Simulation summary

substitutional W on the Co sublattice at the Σ5 (310)[001] symmetric tilt boundary in fluorite CoSi2, with 1.12 solute atoms per square nanometre / RPBE (remark: not checked against measurements; a lower structure may exist; a lower, rearranged form isn't counted) / minimum E_seg with respect to an equivalent bulk CoSi2 site (negative if bound): -1.99 eV